With r²SCAN, we obtain for LiInN in P6₃/mmc a shear modulus of 62 GPa and a Young's modulus of 153 GPa.
With r2SCAN+rVV10, we obtain for AlPoI in P2₁/c a shear modulus of 9 GPa and a Young's modulus of 23 GPa.
Calculations on SrYScHf₂N₅ in P6₃mc with r²SCAN yield a shear modulus of 142 GPa and a Young's modulus of 342 GPa.
Calculations on tricalcium phosphate in P2₁/c with r²SCAN yield a shear modulus of 32 GPa and a Young's modulus of 84 GPa. Measurements on it find a Young's modulus of 87.1 GPa (α, ceramic, 298 K, sintered at 1500 C, about 88% dense, ultrasonic velocity).
With r²SCAN, we obtain for Cu₂₄PbGe₇ in Imm2 a shear modulus of 47 GPa and a Young's modulus of 126 GPa.
Calculations on ZnAlSbTe in Pmn2₁ with r²SCAN yield a shear modulus of 28 GPa and a Young's modulus of 72 GPa.
With r2SCAN+rVV10, we obtain for ZnBeSi2N4 in Pc a shear modulus of 151 GPa and a Young's modulus of 369 GPa.
With r2SCAN+rVV10, we obtain for Cd9Te7Se2 in Cmc21 a shear modulus of 13 GPa and a Young's modulus of 36 GPa.
Calculations on V₃Ru₂Au₂ in I4/mmm with r²SCAN yield a shear modulus of 68 GPa and a Young's modulus of 180 GPa.
With r²SCAN, we obtain for La₂Gd₄O₉ in C2/m a shear modulus of 46 GPa and a Young's modulus of 124 GPa.
Calculations on AsS₃ in I2₁3 with r2SCAN+rVV10 yield a shear modulus of 9 GPa and a Young's modulus of 23 GPa.
With r²SCAN, we obtain for CaSc₇Ta₂C₆Cl₆ in C2/m a shear modulus of 62 GPa and a Young's modulus of 151 GPa.
Calculations on Cs₂CaLa₂Ti₄O₁₃ in Cmc2₁ with r²SCAN yield a shear modulus of 46 GPa and a Young's modulus of 112 GPa.
With r²SCAN, we obtain for Sc3Zr4N8 in C2/m a shear modulus of 146 GPa and a Young's modulus of 353 GPa.
With r²SCAN, we obtain for CsNa₃Li₁₂Ge₄O₁₆ in I4/m a shear modulus of 37 GPa and a Young's modulus of 95 GPa.
Calculations on Ac3AlTe6 in P21212 with r²SCAN yield a shear modulus of 22 GPa and a Young's modulus of 56 GPa.